[LAK ΔSCF on r2SCAN geometries] monoclinic HfO2(010) between TiN(001) electrodes with 3.7 more O per nm², Hf atom (bonded to 7 O at 2.16 to 2.30 Å and 1 C at 2.25 Å; bonded to the added C; 3.1 Å into the monoclinic HfO2(010) from the electrode's outer plane) at C on O's site (2.2 Å into the monoclinic HfO2(010) from the electrode's outer plane) in a stack (remark: atoms' shifts narrowly missed their lab check; one small model of the interface; the shift's zero is unsure by a few tenths of an eV; the frozen core made Hf's shifts 21% too large in test molecules): binding-energy shift of the Hf 4f photoelectron line from its mean position in defect-free m-HfO2(010) at 3–5.5 Å from the metal = -0.26 eV
[PBEsol ΔSCF on HSE06 geometries] monoclinic HfO2(001) on amorphous SiO2, added Hf atom (bonded to 6 O at 1.92 to 2.23 Å; 1.1 Å into the amorphous SiO2 from the interface) at interstitial Hf (charge -2; 1.1 Å into the amorphous SiO2 from the interface) in a stack (remark: atoms' shifts narrowly missed their lab check; one small model of the interface; includes a wider rearrangement of the stack; atoms move off their sites; the frozen core made Hf's shifts 21% too large in test molecules; includes this model's interface dipole): Hf 4f CLS vs. the average BE in the defect-free m-HfO2 interior = -1.37 eV, Hf 4f core-level shift in the initial-state approximation, referenced to the average over interior sites of defect-free m-HfO2 = -1.33 eV, Hf 4f core-level shift due to final-state effects, taking as reference the mean line inside the defect-free monoclinic HfO2 layer = -0.04 eV
[r2SCAN ΔSCF] TiN(111)/o-Hf0.5Zr0.5O2/TiN(111) heterostructure with extra O at an areal density of 5.6 nm⁻², Hf atom (bonded to 1 H at 1.95 Å and 5 O at 2.04 to 2.17 Å; bonded to the added H; 3.0 Å into the orthorhombic Hf0.5Zr0.5O2 from the electrode's outer plane that the polarization points towards) at interstitial H (2.5 Å into the orthorhombic Hf0.5Zr0.5O2 from the electrode's outer plane that the polarization points towards) in a stack (remark: atoms' shifts narrowly missed their lab check; one small model of the interface; the oxide has a head-to-head domain wall; without the defect, a final state screened by an electron from the metal, up to 1 eV under the poorly screened one; a final state screened by an electron from the metal, up to 1 eV under the poorly screened one; the frozen core made Hf's shifts 21% too large in test molecules): XPS binding-energy shift of Hf 4f from the same atom's defect-free value = -0.16 eV
[r2SCAN ΔSCF] m-HfO2, phosphorus substitutional on oxygen (PO), charge +1, on the O site with 3 Hf at 2.04 to 2.14 Å, atom: Hf with 6 O at 2.04 to 2.23 Å and 1 P at 2.48 Å, 2.3 Å from the defect (remark: such values missed their lab check, which had only other elements; the frozen core may make Hf's shifts 10 to 20% too large): Hf 4f XPS chemical shift relative to the defect-free host = -0.25 eV, initial-state contribution to the Hf 4f core-level shift relative to the perfect crystal = 0.10 eV, final-state relaxation contribution to the Hf 4f BE shift from the perfect-lattice value = -0.35 eV
[HSE06 ΔSCF on r2SCAN geometries] HfZrO4 (Pc, #7), nitrogen–vacancy complex (NO–VO), polar orthorhombic phase, Hf and Zr in alternate (001) planes, charge -1, on the O site with 2 Hf at 2.12 to 2.24 Å and 2 Zr at 2.15 to 2.26 Å and the O site with 2 Hf at 2.13 to 2.25 Å and 2 Zr at 2.13 to 2.26 Å, atom: Hf with 5 O at 2.07 to 2.23 Å and 1 N at 2.13 Å, 2.1 Å from the defect (remark: such values missed their lab check, which had only other elements; the frozen core may make Hf's shifts 10 to 20% too large): Hf 4f XPS chemical shift relative to the defect-free host = -1.04 eV
[PBEsol ΔSCF on HSE06 geometries] orthorhombic HfO2(100) on amorphous Al2O3, Hf atom (bonded to 7 O at 2.04 to 2.28 Å; 6.4 Å into the orthorhombic HfO2 from the interface) in a stack (remark: atoms' shifts narrowly missed their lab check; one small model of the interface; the frozen core made Hf's shifts 21% too large in test molecules): Hf 4f core-level shift (CLS) from the average BE inside the orthorhombic HfO2 layer = 0.02 eV, initial-state part of the Hf 4f shift (relative to the mean line inside the orthorhombic HfO2) = 0.02 eV, final-state (screening) part of the Hf 4f shift (relative to the mean line inside the orthorhombic HfO2) = 0.00 eV
[HSE06 ΔSCF] HfO2/GaN(0001), Hf atom (bonded to 4 O at 1.96 to 2.18 Å and 2 N at 2.29 to 2.53 Å; 1.0 Å into the amorphous HfO2 from the interface at the N face (000-1) of GaN) in a stack (remark: atoms' shifts narrowly missed their lab check; one small model of the interface; the frozen core made Hf's shifts 21% too large in test molecules): Hf 4f core-level shift with respect to the mean binding energy in the a-HfO2 interior = 0.13 eV
[r2SCAN ΔSCF on HSE06 geometries] orthorhombic Hf0.5Zr0.5O2(100) slab supported on non-crystalline SiO2, Hf atom (bonded to 6 O at 2.10 to 2.18 Å; 2.2 Å from the defect's centre; 4.1 Å into the orthorhombic Hf0.5Zr0.5O2 from the interface) at an O vacancy (charge +1; spin moment 1 μB; 3.0 Å into the orthorhombic Hf0.5Zr0.5O2 from the interface) in a stack (remark: atoms' shifts narrowly missed their lab check; one small model of the interface; the alloy is an ordered stand-in; the mean of any spin-split line; the frozen core made Hf's shifts 21% too large in test molecules): XPS binding-energy shift of Hf 4f from the same atom's defect-free value = -0.17 eV
[PBEsol ΔSCF on HSE06 geometries] amorphous InGaZnO4 capped with amorphous HfO2, Hf atom (bonded to 5 O at 1.95 to 2.12 Å; 2.8 Å into the amorphous HfO2 from the interface) in a stack (remark: atoms' shifts narrowly missed their lab check; one small model of the interface; the frozen core made Hf's shifts 21% too large in test molecules): Hf 4f core-level shift with respect to the mean binding energy in the a-HfO2 interior = -0.16 eV, initial-state Hf 4f core-level shift with respect to the average line position inside the a-HfO2 = -0.23 eV, core-hole screening contribution to the Hf 4f shift with respect to the average line in the interior of the amorphous HfO2 = 0.07 eV
[r2SCAN ΔSCF on HSE06 geometries] amorphous In2O3 capped with amorphous HfO2, Hf atom (bonded to 6 O at 2.03 to 2.12 Å; 2.8 Å into the amorphous HfO2 from the interface) in a stack (remark: atoms' shifts narrowly missed their lab check; one small model of the interface; the frozen core made Hf's shifts 21% too large in test molecules): Hf 4f core-level shift with respect to the mean binding energy in the a-HfO2 interior = -0.56 eV
[HSE06 ΔSCF] amorphous InGaZn4O7 capped with amorphous HfO2, Hf atom (bonded to 5 O at 2.02 to 2.42 Å and 1 N at 2.16 Å; bonded to the added N; 0.3 Å into the amorphous HfO2 from the interface) at an O vacancy with added NH (charge 0; 1.2 Å into the amorphous InGaZn4O7 from the interface) in a stack (remark: atoms' shifts narrowly missed their lab check; one small model of the interface; the frozen core made Hf's shifts 21% too large in test molecules): Hf 4f core-level shift with respect to the mean binding energy in the interior of a-HfO2 without the defect = -0.05 eV
[LAK ΔSCF on r2SCAN geometries] monoclinic HfO2(010) between W(110) electrodes with 5.6 more O per nm², Hf atom (bonded to 5 O at 2.02 to 2.13 Å and 1 N at 2.13 Å; bonded to the added N; 2.9 Å into the monoclinic HfO2(010) from the electrode's outer plane) at N on O's site (1.7 Å into the monoclinic HfO2(010) from the electrode's outer plane) in a stack (remark: atoms' shifts narrowly missed their lab check; one small model of the interface; the shift's zero is unsure by a few tenths of an eV; the frozen core made Hf's shifts 21% too large in test molecules): binding-energy shift of the Hf 4f photoelectron line from its mean position in defect-free m-HfO2(010) at 3–5.5 Å from the metal = -0.36 eV